First-principles data

Q: What does DFT-HSE06 give for the (001) surface of Li1 S2 Y1 in #141 (slab thickness = 11.0 Å)?
A: The surface energy γ is 0.48 J/m2.

Q: What does r2SCAN+SOC give for a neutral vacant copper site (VCu) in Ag2 Au5 Cu1 in #12 (vs. pure elements, 32 atoms/cell) (remark: doubtful: it includes the strain energy of another functional's geometry)?
A: The formation energy E<sub>f</sub> is 0.37 eV.